Computed values

- gaseous Mg(iPr)2, name: diisopropylmagnesium: G0W0@ωB97X-D3(BJ)//ωB97X-D3(BJ) (remark: not checked against measurements) ionization energy of occupied level 8, counted from the highest, degenerate levels grouped 14.9 eV, ionization energy of occupied level 9, counted from the highest, degenerate levels grouped 18.4 eV, ionization energy of occupied level 10, counted from the highest, degenerate levels grouped 18.4 eV, ionization energy of occupied level 11, counted from the highest, degenerate levels grouped 21.9 eV, ionization energy of occupied level 12, counted from the highest, degenerate levels grouped 24.0 eV
- gaseous ZnMe(OCH2CF3), name: methyl(2,2,2-trifluoroethoxo)zinc: G0W0@ωB97X-D3(BJ)//ωB97X-D3(BJ) (remark: not checked against measurements) ionization energy of occupied level 8, counted from the highest, degenerate levels grouped 15.2 eV, ionization energy of occupied level 9, counted from the highest, degenerate levels grouped 15.9 eV, ionization energy of occupied level 10, counted from the highest, degenerate levels grouped 16.2 eV, ionization energy of occupied level 11, counted from the highest, degenerate levels grouped 17.0 eV, ionization energy of occupied level 12, counted from the highest, degenerate levels grouped 17.4 eV, ionization energy of occupied level 13, counted from the highest, degenerate levels grouped 17.4 eV
- gaseous InMe2(CH2Ph), name: (benzyl)dimethylindium: G0W0@ωB97X-D3(BJ)//ωB97X-D3(BJ) (remark: not checked against measurements) ionization energy of occupied level 8, counted from the highest, degenerate levels grouped 13.5 eV, ionization energy of occupied level 9, counted from the highest, degenerate levels grouped 13.7 eV, ionization energy of occupied level 10, counted from the highest, degenerate levels grouped 14.3 eV, ionization energy of occupied level 11, counted from the highest, degenerate levels grouped 15.3 eV, ionization energy of occupied level 12, counted from the highest, degenerate levels grouped 16.8 eV, ionization energy of occupied level 13, counted from the highest, degenerate levels grouped 18.8 eV
- gaseous AlMe2(iBu), name: isobutyldimethylaluminium: G0W0@ωB97X-D3(BJ)//ωB97X-D3(BJ) (remark: not checked against measurements) ionization energy of occupied level 8, counted from the highest, degenerate levels grouped 13.6 eV, ionization energy of occupied level 9, counted from the highest, degenerate levels grouped 13.8 eV, ionization energy of occupied level 10, counted from the highest, degenerate levels grouped 14.5 eV, ionization energy of occupied level 11, counted from the highest, degenerate levels grouped 15.0 eV, ionization energy of occupied level 12, counted from the highest, degenerate levels grouped 15.8 eV, ionization energy of occupied level 13, counted from the highest, degenerate levels grouped 18.6 eV
- gaseous Sb(NCO)3, name: tris(isocyanato)antimony: G0W0@ωB97X-D3(BJ)//ωB97X-D3(BJ) (remark: not checked against measurements) ionization energy of occupied level 8, counted from the highest, degenerate levels grouped 17.1 eV, ionization energy of occupied level 9, counted from the highest, degenerate levels grouped 17.7 eV, ionization energy of occupied level 10, counted from the highest, degenerate levels grouped 18.2 eV, ionization energy of occupied level 11, counted from the highest, degenerate levels grouped 21.4 eV, ionization energy of occupied level 12, counted from the highest, degenerate levels grouped 29.1 eV, ionization energy of occupied level 13, counted from the highest, degenerate levels grouped 34.3 eV